Calculated properties

1. a free-standing (100) film of 8 cation layers cut from tetragonal (P42/nmc) HfO2, indexed on a 3.6 × 3.6 × 5.2 Å cell, with 1 × (3 O replaced by 2 N) on each face per 37 Å² cell: r2SCAN on r2SCAN+rVV10 geometries (remark: not checked against measurements) polymorph energy of the bulk from which the slab was cut, measured from the monoclinic (P21/c) bulk 147.5 meV per cation
2. freestanding ZrO2 membrane with (001) faces and 8 cation layers, derived from the polar oIII polymorph (Pca2_1), 2 H2O added per 27 Å² cell on each of the two surfaces, polar c axis, (+) and (−) faces those of the as-cut slab: r2SCAN+rVV10 (remark: not checked against measurements) polymorph energy of the bulk from which the slab was cut, measured from the monoclinic (P21/c) bulk 34.8 meV per cation